According to DFT (r2SCAN), a neutral Te vacancy (next to 2 In and 1 Sb) in a sheet of InSbTe3 (20-atom cell, from the pure elements) (remark: doubtful: it includes the strain energy of another functional's geometry) has a defect formation energy of 1.3 eV. At the DFT (LDA) level, a neutral O vacancy in WO3 (space group Pm-3m) (32-atom cell, W-rich) shows a defect formation energy of 0.6 eV. According to PET-OMat-S (machine-learned potential), a Sb(In)× center in CuAu-ordered In0.5Ga0.5Sb (32-atom host supercell, chemical potentials taken from the elemental phases) has a defect formation energy of 1.2 eV. At the DFT (PBE) level, an Al(Ga)× center (site 4 of 5) in ordered Ga2.5Al0.5N2P (space group P3m1) (36-atom host supercell, chemical potentials taken from the elemental phases) shows a defect formation energy of -1.6 eV. At the DFT (PBE) level, a C(i)× center in hcp gold (space group P6_3/mmc) (36-atom host supercell, chemical potentials taken from the elemental phases) shows a defect formation energy of 3.8 eV. At the rev-vdW-DF2 level, a V(Te)× center in MoSeTe (space group P6_3mc) (24-atom host supercell, chemical potentials taken from the elemental phases) shows a defect formation energy of 2.5 eV. At the DFT (PBE) level, a V(N)× center (next to 4 Si) in ordered Ge0.5Si2.5N4 (space group R-3m) (28-atom host supercell, chemical potentials taken from the elemental phases) shows a defect formation energy of 4.9 eV. At the DFT (LDA) level, a neutral P-on-In antisite in InGaP2 (space group Pmn21) (under -2.25% of biaxial strain in the (001) plane, 32-atom cell, from the pure elements) (remark: doubtful: it includes the strain energy of another functional's geometry) shows a defect formation energy of 2.2 eV.